Computed values

We ran r2SCAN on Ag$_{3}$IrF$_{6}$ (P2$_{1}$/c) and found that its n-type DOS effective mass is 0.52 m₀, its conduction-band effective DOS at 300 K is 9.3e+18 cm⁻³, its energy offset of the second conduction band from the first is 1.53 eV, its m$_{h}$* is 13 m₀, its density of states effective mass of holes is 9.0 m₀ and its effective density of states in the valence band at 300 K is 6.7e+20 cm⁻³.
We ran HSE06 on Zr$_{2}$NiRuSb$_{2}$ (I$\bar{4}$2d) and found that its calculated bandgap is 0.84 eV.
We ran r2SCAN on SrZnOS (Cmc2$_{1}$) and found that its electron effective mass along the a axis is 0.24 m₀, its electron effective mass along b is 0.30 m₀ and its m$_{e}$* along c is 0.40 m₀.
When MgCo$_{2}$NiC (P4/mmm) is calculated with r2SCAN, the average QTAIM charge of Mg is 1.60 e, the average QTAIM charge of Co is -0.06 e, the average QTAIM charge of Ni is -0.22 e and the average QTAIM charge of C is -1.25 e.
We ran r2SCAN+U on Co$_{2}$(SO$_{4}$)$_{3}$ (Pbcn) and found that its electron effective mass is 13.00 m₀.
When Y$_{3}$Ru$_{2}$Ga$_{4}$ (C2/m) is calculated with r2SCAN (remark: metallic, and in good metals electrons carry most of the heat), the bulk/shear modulus ratio is 2.33, the longitudinal elastic wave velocity (v$_{l}$) is 4.63 km/s, the transverse sound velocity is 2.42 km/s, the average speed of sound is 2.70 km/s, the Debye characteristic temperature is 296 K and the minimum lattice thermal conductivity is 0.71 W/mK.
We ran r2SCAN on Pd$_{3}$Au$_{4}$Bi (Immm) and found that its formation energy per atom is -0.07 eV per atom.
When La$_{2}$Mg$_{4}$RhCu (Amm2) is calculated with r2SCAN, the hyperbolic window width is 0.00 eV and the avg. Im ε$_{inter}$ for λ from 800 to 2500 nm is 37.